Simulation summary

r2SCAN+rVV10 predicts that the band of the up-and-down vibration of H bonded to three Rh (4 modes per cell) at the reacting site after the step SiH3* → SiH2* + H* (earlier: SiH4 dissociates at its bond to H) on uncovered (111) face of rhodium (1.0 nm² cell) (remark: such values missed their lab check in r2SCAN+rVV10; two H had left the Si atom beforehand, which the equation doesn't show; the product may have lower forms) has a harmonic wavenumber (intensity-weighted mean) of 1166 cm-1 and a harmonic wavenumber with D in place of H of 826 cm-1.